When the neutral V_Na defect (site 2 of 2) in rhombohedral BiTlNa₂I₆ (R3) (30-atom cell, μi = μi(pure element)) is calculated with PBEsol (remark: doubtful: it includes the strain energy of another functional's geometry), the E_form is 3.14 eV. We ran PBEsol on TaVCrCo (I4/mmm) and found that its density of electronic states g(E) within roughly 0.4 eV on either side of the Fermi level is 0.958 states/eV per atom, its spin polarization near the Fermi level is 13.19 %, its Voigt–Reuss–Hill shear modulus is 67.05 GPa, its polycrystalline Young's modulus (Hill) is 182.3 GPa, its maximum local spin moment is 0.703 Bohr magnetons and its E_mix (ref. Ta₂CrCo and V₂CrCo, both P4/mmm) is 43.25 meV/atom. We ran PBEsol on Ti2VSn (P4/mmm) and found that its K0 is 135 GPa. When Fe2IrAl3 (P4/mmm) is calculated with r2SCAN, the computed bandgap energy is 0.00 eV. We ran PBEsol on a (010)-oriented surface of orthorhombic CuYO₃ (Pbcm) (6.1 Å thick) and found that its computed bandgap energy is 0.45 eV. When a neutral Pd vacancy (14-fold site) in Pd5Cu5B2 (F-43m) (24-atom cell, from the pure elements) is calculated with HSE06 (remark: doubtful: it includes the strain energy of another functional's geometry), the E_form is 2.28 eV. When tetragonal InAg₂MgBa (I-4m2) is calculated with HSE06, the density of electronic states g(E) within roughly 0.4 eV on either side of the Fermi level is 0.480 states/eV per atom. We ran r2SCAN on the Zn_Ta defect in tetragonal ditantalum silicide (I4/mcm) (1 out of 16) and found that its density of electronic states g(E) within roughly 0.4 eV on either side of the Fermi level is 0.513 states/eV per atom. When a (100)-oriented surface of tetragonal TaTi₂Ge₂ (P4/mbm) (10.2 Å thick) is calculated with HSE06 (remark: doubtful: it includes the strain energy of another functional's geometry), the specific surface energy is 2.60 J/m2. We ran PBEsol on the neutral V_Cd defect (site 2 of 3) in monoclinic Zn₃Cd₃Se₅Te (Cm) (36-atom simulation cell) and found that its computed largest Eg near the Fermi energy is 0.784 eV and its computed energy gap between occupied and unoccupied states is 0.000 eV. When tetragonal ZrRb₂Br₅Cl (I4mm) is calculated with MS1, the V/N is 35.8 Å3/atom. We ran LDA+U on the neutral V_Co defect in monoclinic CoCNO₂H₅Cl₂ (C2/c) (48-atom simulation cell) and found that its net spin magnetization integrated over the cell is 11 Bohr magnetons and its maximum local spin moment is 2.913 Bohr magnetons. We ran TASK on Nb substituting for Si (site 2 of 4) in SiO2 (P1) (25% Nb) (remark: doubtful: differences from other cells or methods may come from unequal k-meshes, smearings or other settings) and found that its maximum local spin moment is 0.737 Bohr magnetons. When PrAl2Si2 (P-3m1) is calculated with r2SCAN, the computed bandgap energy is 0.00 eV. When the (100) surface of Cd5Se4Te (I-4) (4.9 Å film) is calculated with GAM, the electron affinity (EA) is 4.03 eV. When Cd2Sn2PSb3 (C2) is calculated with PET-OMAD-S (machine-learned potential), the V/N is 31.6 Å3/atom.